Calculated properties

According to r²SCAN, an O atom (bonded to 1 In, 1 Ga and 1 Zn; 2.79 Å from the defect) at an O vacancy holding one H (charge +1; as H on metal; the missing O was bonded to 1 Ga and 3 Zn; nearest metals Ga at 1.8 Å, Zn at 2.1 Å, Zn at 2.4 Å, Zn at 2.5 Å and In at 3.2 Å) in non-crystalline In–Ga–Zn oxide with [In]:[Ga]:[Zn] = 3:2:1 (remark: not checked against measurements; a learned potential made the glass; without the cell's charged background, about 0.2 eV higher per unit of positive charge; with the core hole its sign may differ) has an initial-state ΔBE(O 1s) vs. the O mean in the defect-free film of -0.08 eV and an initial-state ΔBE(O 1s) vs. the same atom without the defect of 0.02 eV.
At the r²SCAN level, an O atom (bonded to 2 In and 1 Zn; to 2 In and 2 Zn without the defect; 2.98 Å from the defect) at an O vacancy holding one H (charge +1; as H on metal; the missing O was bonded to 1 In and 2 Zn; nearest metals Zn at 1.9 Å, Zn at 2.0 Å, In at 2.3 Å, Zn at 2.8 Å and Zn at 3.1 Å) in non-crystalline In–Ga–Zn oxide with [In]:[Ga]:[Zn] = 5:1:6 (remark: not checked against measurements; a learned potential made the glass; includes a lasting rearrangement of the glass; without the cell's charged background, about 0.2 eV higher per unit of positive charge; with the core hole its sign may differ) shows an initial-state ΔBE(O 1s) vs. the O mean in the defect-free film of -0.31 eV and an initial-state ΔBE(O 1s) vs. the same atom without the defect of -0.11 eV.
At the r²SCAN level, an O atom (bonded to 3 Ga; 3.06 Å from the defect) at an O vacancy holding one H (charge +1; as H on metal; the missing O was bonded to 1 In and 2 Ga; nearest metals Ga at 2.0 Å, In at 2.1 Å, Ga at 3.0 Å, Ga at 3.1 Å and Ga at 3.6 Å) in amorphous In-Ga mixed oxide with a molar In-to-Ga ratio of 1:5 (remark: not checked against measurements; a learned potential made the glass; without the cell's charged background, about 0.2 eV higher per unit of positive charge; with the core hole its sign may differ) shows an initial-state ΔBE(O 1s) vs. the O mean in the defect-free film of 0.21 eV and an initial-state ΔBE(O 1s) vs. the same atom without the defect of 0.02 eV.
At the r²SCAN level, an O atom (neighbours Zn at 1.92 Å (which has 3 O), In at 1.99 Å (5 O), In at 2.15 Å (6 O); 2.84 Å from the defect) at interstitial H (charge -1; as H on metal; nearest metals Zn at 1.7 Å, Zn at 1.7 Å, Ga at 2.6 Å, Ga at 3.1 Å and In at 3.3 Å) in amorphous In-Ga-Zn oxide (In:Ga:Zn = 1:4:1) (remark: not checked against measurements; a learned potential made the glass; usually not the lowest form at this charge; without the cell's charged background, about 0.2 eV higher per unit of positive charge; with the core hole its sign may differ) shows an initial-state ΔBE(O 1s) vs. the O mean in the defect-free film of -0.75 eV and an initial-state ΔBE(O 1s) vs. the same atom without the defect of -0.39 eV.
At the r²SCAN level, an O atom (bonded to 3 Ga; 2.96 Å from the defect) at interstitial H (charge +1; as a hydroxyl; nearest metals Ga at 2.4 Å, Ga at 2.4 Å, Ga at 2.6 Å, Ga at 2.9 Å and Ga at 2.9 Å) in amorphous Ga-Zn oxide (Ga:Zn = 2:1) (remark: not checked against measurements; a learned potential made the glass; includes a lasting rearrangement of the glass; without the cell's charged background, about 0.2 eV higher per unit of positive charge; with the core hole its sign may differ) shows an initial-state ΔBE(O 1s) vs. the O mean in the defect-free film of 0.45 eV and an initial-state ΔBE(O 1s) vs. the same atom without the defect of -0.23 eV.
According to r²SCAN, an O atom (bonded to 3 In; 3.56 Å from the defect) at an O vacancy with one H 2.8 Å away (charge -1; as H on metal; the missing O was bonded to 4 In; the metals nearest to the vacant site are In at 1.8 Å, In at 2.1 Å, In at 2.1 Å, In at 2.6 Å and In at 3.7 Å) in In₂O₃ in the amorphous state (remark: not checked against measurements; a learned potential made the glass; it may ionize in a larger cell; metals trap two of the electrons, and in HSE06 such forms are almost never as stable as charge +1; without the cell's charged background, about 0.2 eV higher per unit of positive charge; with the core hole its sign may differ) has an initial-state ΔBE(O 1s) vs. the O mean in the defect-free film of -0.34 eV and an initial-state ΔBE(O 1s) vs. the same atom without the defect of -0.16 eV.
At the r²SCAN level, an O atom (bonded to 2 In and 2 Zn; 2.98 Å from the defect) at an O vacancy with one H 2.0 Å away (charge -1; as H on metal; the missing O was bonded to 3 In and 1 Zn; the metals nearest to the vacant site are Zn at 1.5 Å, In at 2.0 Å, In at 2.3 Å, In at 2.8 Å and In at 3.0 Å) in amorphous In-Zn oxide (In:Zn = 1:1) (remark: not checked against measurements; a learned potential made the glass; it may ionize in a larger cell; metals trap two of the electrons, and in HSE06 such forms are almost never as stable as charge +1; without the cell's charged background, about 0.2 eV higher per unit of positive charge; with the core hole its sign may differ) shows an initial-state ΔBE(O 1s) vs. the O mean in the defect-free film of 0.12 eV and an initial-state ΔBE(O 1s) vs. the same atom without the defect of -0.07 eV.
At the r²SCAN level, an O atom (bonded to 1 In, 1 Ga and 2 Zn; 3.44 Å from the defect) at an O vacancy with one H 4.3 Å away (charge +1; as H on metal; the missing O was bonded to 2 In and 1 Ga; the metals nearest to the vacant site are Ga at 1.9 Å, In at 2.4 Å, In at 2.9 Å, Zn at 3.3 Å and Zn at 4.0 Å) in low-density a-InGaZnO₄ (ρ = 4.75 g/cm³) (remark: not checked against measurements; a learned potential made the glass; without the cell's charged background, about 0.2 eV higher per unit of positive charge; with the core hole its sign may differ) shows an initial-state ΔBE(O 1s) vs. the O mean in the defect-free film of 0.20 eV and an initial-state ΔBE(O 1s) vs. the same atom without the defect of 0.33 eV.
According to r²SCAN, an O atom (neighbours Ga at 1.87 Å (which has 4 O), Zn at 2.08 Å (4 O), In at 2.18 Å (6 O), In at 2.40 Å (6 O); 2.6 Å from the defect) at an O vacancy (charge +2; the missing O was bonded to 1 In and 2 Ga; nearest metals In at 2.4 Å, Ga at 2.4 Å, Zn at 2.7 Å, Zn at 2.8 Å and Zn at 3.0 Å) in non-crystalline In–Ga–Zn oxide with [In]:[Ga]:[Zn] = 1:2:1 (remark: not checked against measurements; a learned potential made the glass; without the cell's charged background, about 0.2 eV higher per unit of positive charge; with the core hole its sign may differ) has an initial-state ΔBE(O 1s) vs. the O mean in the defect-free film of 0.28 eV and an initial-state ΔBE(O 1s) vs. the same atom without the defect of 0.36 eV.
At the r²SCAN level, an O atom (bonded to 2 In and 1 Ga; 2.89 Å from the defect) at an O vacancy holding two H (charge 0; as two H on metals; the missing O was bonded to 2 In and 1 Ga; nearest metals Ga at 1.9 Å, In at 2.0 Å, In at 2.1 Å, In at 3.4 Å and In at 3.8 Å) in amorphous In-Ga mixed oxide with a molar In-to-Ga ratio of 2:1 (remark: not checked against measurements; a learned potential made the glass; the structure isn't a minimum in HSE06; includes a lasting rearrangement of the glass; with the core hole its sign may differ) shows an initial-state ΔBE(O 1s) vs. the O mean in the defect-free film of -0.41 eV and an initial-state ΔBE(O 1s) vs. the same atom without the defect of -0.26 eV.
At the r²SCAN level, an O atom (bonded to 1 In, 1 Ga and 1 Zn; 3.94 Å from the defect) at an O vacancy (charge 0; the missing O was bonded to 1 In and 2 Zn; nearest metals Zn at 1.2 Å, In at 1.8 Å, Zn at 2.5 Å, Zn at 3.3 Å and Zn at 3.3 Å) in amorphous In-Ga-Zn oxide (In:Ga:Zn = 2:1:3) (remark: not checked against measurements; a learned potential made the glass; with the core hole its sign may differ) shows an initial-state ΔBE(O 1s) vs. the O mean in the defect-free film of -0.03 eV and an initial-state ΔBE(O 1s) vs. the same atom without the defect of 0.01 eV.
According to r²SCAN, an O atom (bonded to 3 Ga; 1.84 Å from the defect) at an O vacancy holding two H (charge +2; as one H on metal and a hydroxyl; the missing O was bonded to 3 Ga; nearest metals Ga at 1.9 Å, Ga at 2.3 Å, Ga at 2.5 Å, Ga at 2.7 Å and Ga at 2.9 Å) in Ga₂O₃ in the amorphous state (remark: not checked against measurements; a learned potential made the glass; without the cell's charged background, about 0.2 eV higher per unit of positive charge; with the core hole its sign may differ) has an initial-state ΔBE(O 1s) vs. the O mean in the defect-free film of 0.64 eV and an initial-state ΔBE(O 1s) vs. the same atom without the defect of 0.35 eV.
According to r²SCAN, an O atom (bonded to 4 Zn; 3.42 Å from the defect) at interstitial H (charge +1; as a hydroxyl; nearest metals Zn at 2.3 Å, Zn at 2.3 Å, Zn at 2.4 Å, Zn at 2.6 Å and Zn at 2.9 Å) in amorphous Ga-Zn mixed oxide with a molar Ga-to-Zn ratio of 1:5 (remark: not checked against measurements; a learned potential made the glass; without the cell's charged background, about 0.2 eV higher per unit of positive charge; with the core hole its sign may differ) has an initial-state ΔBE(O 1s) vs. the O mean in the defect-free film of -0.14 eV and an initial-state ΔBE(O 1s) vs. the same atom without the defect of 0.16 eV.
At the r²SCAN level, an O atom (bonded to 3 Ga and 1 Zn; to 3 Ga without the defect; 2.86 Å from the defect) at an O vacancy holding two H (charge 0; as two H on metals; the missing O was bonded to 3 Ga; nearest metals Ga at 1.9 Å, Ga at 2.1 Å, Ga at 2.6 Å, Ga at 3.0 Å and Ga at 3.4 Å) in amorphous Ga-Zn mixed oxide with a molar Ga-to-Zn ratio of 5:1 (remark: not checked against measurements; a learned potential made the glass; with the core hole its sign may differ) shows an initial-state ΔBE(O 1s) vs. the O mean in the defect-free film of -0.03 eV and an initial-state ΔBE(O 1s) vs. the same atom without the defect of 0.06 eV.
According to r²SCAN, an O atom (bonded to 1 In and 2 Zn; 1.64 Å from the defect) at interstitial H (charge +1; as a hydroxyl; nearest metals Zn at 2.5 Å, In at 2.6 Å, In at 2.7 Å, Zn at 2.9 Å and In at 3.1 Å) in amorphous In-Ga-Zn oxide (In:Ga:Zn = 2:1:2) (remark: not checked against measurements; a learned potential made the glass; without the cell's charged background, about 0.2 eV higher per unit of positive charge; with the core hole its sign may differ) has an initial-state ΔBE(O 1s) vs. the O mean in the defect-free film of -0.42 eV and an initial-state ΔBE(O 1s) vs. the same atom without the defect of 0.15 eV.
At the r²SCAN level, an O atom (bonded to 1 Ga and 3 Zn; 2.31 Å from the defect) at interstitial H (charge -1; as H on metal; nearest metals Ga at 1.5 Å, Zn at 2.1 Å, Ga at 2.7 Å, Zn at 2.9 Å and Ga at 3.1 Å) in amorphous Ga-Zn oxide (Ga:Zn = 1:1) (remark: not checked against measurements; a learned potential made the glass; usually not the lowest form at this charge; without the cell's charged background, about 0.2 eV higher per unit of positive charge; with the core hole its sign may differ) shows an initial-state ΔBE(O 1s) vs. the O mean in the defect-free film of 0.03 eV and an initial-state ΔBE(O 1s) vs. the same atom without the defect of -0.07 eV.
According to r²SCAN, an O atom (neighbours Zn at 1.95 Å (which has 4 O), In at 2.16 Å (5 O), In at 2.17 Å (6 O), In at 2.47 Å (5 O)) in amorphous In-Zn mixed oxide with a molar In-to-Zn ratio of 5:1 (quenched sample no. 5, free of defects) (remark: not checked against measurements; a learned potential made the glass) has an initial-state ΔBE(O 1s) vs. the O mean in the defect-free film of 0.39 eV.
According to r²SCAN, an O atom (bonded to 1 In and 2 Ga; 3.02 Å from the defect) at an O vacancy with one H 2.9 Å away (charge -1; as H on metal; the missing O was bonded to 2 In, 1 Ga and 1 Zn; the metals nearest to the vacant site are In at 1.4 Å, Ga at 1.7 Å, In at 2.5 Å, Zn at 2.5 Å and In at 3.6 Å) in non-crystalline In–Ga–Zn oxide with [In]:[Ga]:[Zn] = 3:1:1 (remark: not checked against measurements; a learned potential made the glass; metals trap two of the electrons, and in HSE06 such forms are almost never as stable as charge +1; without the cell's charged background, about 0.2 eV higher per unit of positive charge; with the core hole its sign may differ) has an initial-state ΔBE(O 1s) vs. the O mean in the defect-free film of 0.08 eV and an initial-state ΔBE(O 1s) vs. the same atom without the defect of -0.09 eV.
According to r²SCAN, an O atom (bonded to 2 In, 1 Ga and 1 Zn; 2.44 Å from the defect) at an O vacancy with one H 5.5 Å away (charge +1; as H on metal; the missing O was bonded to 1 In and 2 Ga; the metals nearest to the vacant site are Ga at 1.8 Å, Ga at 2.1 Å, In at 2.3 Å, Ga at 2.8 Å and Ga at 3.3 Å) in non-crystalline In–Ga–Zn oxide with [In]:[Ga]:[Zn] = 2:3:1 (remark: not checked against measurements; a learned potential made the glass; without the cell's charged background, about 0.2 eV higher per unit of positive charge; with the core hole its sign may differ) has an initial-state ΔBE(O 1s) vs. the O mean in the defect-free film of 0.65 eV and an initial-state ΔBE(O 1s) vs. the same atom without the defect of 0.09 eV.
At the r²SCAN level, an O atom (bonded to 2 In and 1 Ga; 3.92 Å from the defect) at an O vacancy (charge 0; the missing O was bonded to 4 In; nearest metals In at 1.8 Å, In at 2.0 Å, In at 2.4 Å, In at 2.7 Å and In at 3.6 Å) in amorphous In-Ga-Zn oxide (In:Ga:Zn = 4:1:1) (remark: not checked against measurements; a learned potential made the glass; it may ionize in a larger cell; with the core hole its sign may differ) shows an initial-state ΔBE(O 1s) vs. the O mean in the defect-free film of -0.20 eV and an initial-state ΔBE(O 1s) vs. the same atom without the defect of 0.04 eV.
According to r²SCAN, an O atom (bonded to 2 In and 2 Zn; 3.19 Å from the defect) at interstitial H (charge -1; as H on metal; nearest metals Zn at 1.7 Å, Zn at 1.8 Å, In at 2.9 Å, Zn at 3.0 Å and Zn at 3.2 Å) in amorphous In-Zn oxide (In:Zn = 1:2) (remark: not checked against measurements; a learned potential made the glass; usually not the lowest form at this charge; without the cell's charged background, about 0.2 eV higher per unit of positive charge; with the core hole its sign may differ) has an initial-state ΔBE(O 1s) vs. the O mean in the defect-free film of -0.13 eV and an initial-state ΔBE(O 1s) vs. the same atom without the defect of -0.10 eV.
According to r²SCAN, an O atom (bonded to 2 In and 2 Ga; 2.76 Å from the defect) at an O vacancy (charge 0; the missing O was bonded to 3 Ga; nearest metals Ga at 1.6 Å, Ga at 2.0 Å, Ga at 2.1 Å, In at 3.3 Å and Ga at 3.4 Å) in amorphous In-Ga oxide (In:Ga = 1:2) (remark: not checked against measurements; a learned potential made the glass; includes a lasting rearrangement of the glass; with the core hole its sign may differ) has an initial-state ΔBE(O 1s) vs. the O mean in the defect-free film of -0.01 eV and an initial-state ΔBE(O 1s) vs. the same atom without the defect of 0.28 eV.
According to r²SCAN, an O atom (bonded to 1 In and 3 Zn; 3.56 Å from the defect) at interstitial H (charge -1; as a hydroxyl; nearest metals Zn at 2.5 Å, Zn at 2.6 Å, Zn at 2.7 Å, Zn at 2.7 Å and In at 2.9 Å) in amorphous In-Zn mixed oxide with a molar In-to-Zn ratio of 1:3 (remark: not checked against measurements; a learned potential made the glass; it may ionize in a larger cell; metals trap two of the electrons, and in HSE06 such forms are almost never as stable as charge +1; includes a lasting rearrangement of the glass; without the cell's charged background, about 0.2 eV higher per unit of positive charge; with the core hole its sign may differ) has an initial-state ΔBE(O 1s) vs. the O mean in the defect-free film of -0.18 eV and an initial-state ΔBE(O 1s) vs. the same atom without the defect of -0.15 eV.
At the r²SCAN level, an O atom (bonded to 3 In; 3.62 Å from the defect) at interstitial H (charge -1; as a hydroxyl; nearest metals In at 2.5 Å, In at 2.7 Å, In at 2.8 Å, Ga at 2.8 Å and Ga at 2.9 Å) in amorphous In-Ga-Zn oxide (In:Ga:Zn = 10:1:1) (remark: not checked against measurements; a learned potential made the glass; it may ionize in a larger cell; metals trap two of the electrons, and in HSE06 such forms are almost never as stable as charge +1; without the cell's charged background, about 0.2 eV higher per unit of positive charge; with the core hole its sign may differ) shows an initial-state ΔBE(O 1s) vs. the O mean in the defect-free film of -0.63 eV and an initial-state ΔBE(O 1s) vs. the same atom without the defect of 0.35 eV.